First-principles data

iron cobalt boride (FeCoB) in Pbcm, #57, uniaxially strained by -0.75% along [001]
functional: PBE
atomic volume: 8.8 Å^3/atom

WMoTe4 in P-3m1, +2% biaxial strain in the (0001) plane
functional: rev-vdW-DF2
remark: doubtful
direction-averaged hole mass m_h (harmonic mean): 1.294 m_0

zirconium sulfide (ZrS2), sheet, in-plane strain: +1.5%, biaxial
functional: LDA
lowest q = 0 optical phonon frequency ν_opt (minus sign if imaginary): 158.5 cm-1

titanium vanadium silicide (Ti3V2Si3) in P6_3/mcm, #193
functional: r²SCAN
atomic volume: 14.2 Å^3/atom

intermetallic IrCuAl in P3m1, #156
functional: PBE
N(E_F): 0.404 states/eV per atom
average Fermi velocity: 5.655 10⁵ m/s

GeSc2Se2Te2, sheet, in-plane strain: +0.5%, biaxial
functional: r²SCAN
mean density of states in a window of roughly ±0.2 eV centred on E_F: 0.234 states/eV per atom

SnPbGe2 in P-4m2, -3% uniaxial strain along [001]
functional: PBEsol
atomic volume: 29.6 Å^3/atom

ordered Sn0.125Ge0.125Si0.75 in R3m, #160
functional: LDA
atomic volume: 21.5 Å^3/atom

Sr2TiNbO6 in P4/mmm
functional: PBEsol
lattice constant a: 3.963 Å
c: 7.918 Å
density: 5.501 g/cm3
mean nearest-neighbor separation: 2.124 Å
shortest bond length from O to its first coordination sphere: 1.966 Å
longest O bond length in the first coordination shell: 1.993 Å

ordered AlP0.5As0.5 in R3m, #160
functional: SevenNet-l3i5+D3(BJ) (machine-learned potential)
formation enthalpy: -0.52 eV per atom

potassium sodium chloride (K2NaCl3) in I4/mmm, #139, -3% biaxial strain parallel to (001)
functional: vdW-DF-cx
direction-averaged hole mass m_h (harmonic mean): 1.721 m_0
elastic strain energy: 9.155 meV per atom
mean biaxial stress (tension positive): -1.862 GPa

intermetallic Co2PdFe in P2_1/m, #11, -0.75% biaxial strain parallel to (001)
functional: MACE-MPA-0 (machine-learned potential)
elastic strain energy: 0.230 meV per atom
mean biaxial stress (tension positive): -0.417 GPa

Ga2NAs in R3m, #160, uniaxially strained by +1.5% along [1-100]
functional: PBE
mean density of states in a window of roughly ±0.2 eV centred on E_F: 0.136 states/eV per atom
elastic strain energy: 1.279 meV per atom
longitudinal stress in uniaxial tension (+) or compression (−): 1.396 GPa

ordered Ge2.5Si0.5N4 in R-3m, #166, +0.75% biaxial strain parallel to (11-20)
functional: LDA
calculated VBM–CBM gap: 1.86 eV

Al2AsSb in R3m, +2.4% shear strain between [0001] and [1-100]
functional: PBEsol
mean nearest-neighbor separation: 2.516 Å
shortest bond length from As to its first coordination sphere: 2.466 Å
longest As bond length in the first coordination shell: 2.536 Å

CdZn2HgSe2Te2 in Cmm2, #35
functional: r²SCAN
atomic volume: 28.8 Å^3/atom